First-principles data

Q: What does transition-state theory on rev-vdW-DF2//r2SCAN+rVV10 give for the reaction C2H5O* → C2H4 + O* + H* at a full inhibitor layer of ethanol (bound by EtOH → C2H5O* + ½ H2; 6.7 per nm²) on pristine (100) surface of TiN (supercell area of 1.78 nm²) (remark: r2SCAN+rVV10 missed its lab check on layers' densities and losses; with estimated vibrations)?
A: The lg(r_net / s⁻¹) per site, competing pathways excluded, T = 150 °C is -11.8, the lg(r_net / s⁻¹) per site, competing pathways excluded, T = 250 °C is -7.1, the lg(r_net / s⁻¹) per site, competing pathways excluded, T = 350 °C is -3.9 and the lg(r_net / s⁻¹) per site, competing pathways excluded, T = 450 °C is -1.5.

Task: estimate the optB88-vdW//r2SCAN+rVV10 result for the reaction [C2H5O]* + Hf(NEtMe)4 → NEtMe* + [C2H5O]Hf(NEtMe)3 (Hf(NEtMe)4 = tetrakis(ethylmethylamido)hafnium) at a full inhibitor layer of ethanol (bound by EtOH + OH* → C2H5O* + H2O; 5.9 per nm²), less one molecule per cell, on a-HfO2 slab with 6.7 surface OH per nm² (supercell area of 1.19 nm²) (remark: not checked against measurements; one patch of a glass that a learned potential made).
Answer: energy of the adsorbed products relative to the separated reactants -0.84 eV

Task: estimate the r2SCAN+rVV10 result for the reaction [C2H3O2]* + RuCpEt(CO)2 → [C2H3O2]Ru(C5H5)Et(CO)* + CO (RuCpEt(CO)2 = dicarbonyl(cyclopentadienyl)(ethyl)ruthenium) at a full inhibitor layer of acetic acid (bound by AcOH + OH* → C2H3O2* + H2O; 3.4 per nm²) on amorphous SiO2 with 4.1 OH per nm² (1.45 nm² cell) (remark: an unconfirmed saddle; one patch of a glass that a learned potential made; the slab has a lower form).
Answer: TS bond length of the reacting Ru–O pair 2.18 Å and TS bond length of the reacting Ru–C pair 2.37 Å

Task: estimate the transition-state theory on optB88-vdW//r2SCAN+rVV10 result for the reaction [C5H14NSi]* + Y(MeCp)3 → MeCp* + [C5H14NSi]Y(MeCp)2* (Y(MeCp)3 = tris(methylcyclopentadienyl)yttrium) at a full inhibitor layer of (dimethylamino)trimethylsilane (bound by SiMe3(NMe2) → SiC5H14N* + ½ H2; 2.0 per nm²) on bare (110) face of tungsten (surface cell area 1.48 nm², p = 10 Pa) (remark: not checked against measurements; from a constrained structure, not a true saddle; with estimated vibrations).
Answer: lg(k/s⁻¹) for the reaction starting from the adsorbed state, 250 °C -5.9